First-principles data

NbHfBa$_{2}$O$_{6}$ (space group Fm$\bar{3}$m), (100) surface; r2SCAN+rVV10; γ$_{surf}$: 1.43 J m-2
(510) Sc$_{4}$ZrAu$_{5}$ surface (space group C2/m); r²SCAN; γ$_{surf}$: 1.25 J m-2